Simulation summary

Calculations on Zn2OCl2 (Fddd, No. 70) with mTASK yield a directionally averaged hole effective mass (harmonic mean) of 1.126 mₑ. With DFT (PBEsol), we obtain for BaYbCu2Se2F2 (P4mm, No. 99) (in the unit cell of BaEuCu2Se2F2) a ⟨dNN⟩ of 2.439 angstrom. With SevenNet-l3i5 (machine-learned potential), we obtain for ZrHf4Co (P4/mmm, No. 123) a volume of 20 Å³ per atom. With v2-sregTM, we obtain for InVF6 (Fm-3m, No. 225) (in the unit cell of LuVF6) (remark: doubtful: the average over energy may be far from the value at the Fermi level itself, and can even change the other way) a DOS within ~0.2 eV of EF of 1.014 states/eV per atom. Measurements on Ni2GeO4 (cubic, Fd-3m) at ambient pressure find an ordered moment of 2.2 μB (for Ni, 4.2 K). Calculations on spinel Ni2GeO4 (pressurized to 7.5 GPa) with DFT (PBEsol) yield a largest single-site spin moment (m_max) of 1.533 μ_B and a median photon energy hν for optical transitions of 4.519 eV. Calculations on Mo2NbW5 (Cmmm, No. 65) with HSE06 hybrid DFT yield a calculated E_gap of 0.0 eV. With r2SCAN meta-GGA, we obtain for CdZn7S5Se3 (P3m1, No. 156) a volume of 21 Å³ per atom. With DFT (PBEsol), we obtain for Bi3RuFe2O9 (C2/m, No. 12) (remark: doubtful) a formation energy from the elements of -1.1 eV/atom. With DFT-LDA, we obtain for KAgCl3 (R-3c, No. 167) (initially R-3c) (remark: doubtful: it includes the strain energy of another functional's geometry) a formation energy from the elements of -1.2 eV/atom. With M05, we obtain for SrB2O3F2 (P31m, No. 157) a calculated minimum direct band gap of 11.06 eV. With DFT-LDA, we obtain for ZrC12 (Fm-3m) a volume of 7 Å³ per atom. Calculations on Ta2FeCu (P4/mmm) (on the lattice of Hf2FeCu) with r2SCAN meta-GGA yield an isotropic aggregate VS of 1.664 km/s and an elastic Debye temperature θD of 222.2 K.